monoclinic Li2YScI8 (space group C2/m)
functional: PET-OMat-S+D3(BJ) (machine-learned potential)
Hill shear modulus: 7.60 GPa
Hill-averaged Young's modulus: 19.58 GPa
Γ-point frequency of the computational cell's topmost phonon branch: 273.5 cm^-1
ΔE_mix vs. P2/m LiYI4 and P2/m LiScI4: 2.065 meV/atom
ν (Hill average): 0.288

orthorhombic Ba2AlSi3 (space group Imm2)
functional: PET-OMat-S (machine-learned potential)
Hill shear modulus: 31.86 GPa
Hill-averaged Young's modulus: 77.65 GPa
ν (Hill average): 0.219
longitudinal sound velocity vl (polycrystalline): 4.684 km s⁻¹
polycrystalline transverse sound velocity: 2.811 km s⁻¹
Debye temperature derived from elastic moduli: 310.6 K

tetragonal CuHg2GaSe4 (space group I-4)
functional: DFT (PBEsol)
Hill shear modulus: 20.68 GPa
Hill-averaged Young's modulus: 55.66 GPa
elastic stiffness coefficient c11: 77.56 GPa
elastic stiffness coefficient c12: 52.59 GPa
elastic stiffness coefficient c13: 51.81 GPa
elastic stiffness coefficient c33: 73.58 GPa

tetragonal SrRhGa3 (space group I4mm)
functional: SevenNet-l3i5 (machine-learned potential)
Hill shear modulus: 14.41 GPa
Hill-averaged Young's modulus: 40.16 GPa
elastic stiffness coefficient c11: 80.82 GPa
elastic stiffness coefficient c12: 39.59 GPa
elastic stiffness coefficient c13: 64.61 GPa
elastic stiffness coefficient c33: 99.97 GPa